a near-interface N DB (backed by 2 Si) in the SiO2/Si3N4 stack (at a depth of 3.7 Å in amorphous Si3N4 from interface 2) was studied in r2SCAN (remark: one site in one model; one charge is only metastable; the glass itself may hold the carrier; the defect moves or rebonds away from this site; the same calculation in HSE06 missed its lab check), where its transition level above valence band of amorphous Si3N4 (+2/0) equals -0.05 eV and its transition level above valence band of amorphous Si3N4 (+1/0) equals -0.18 eV.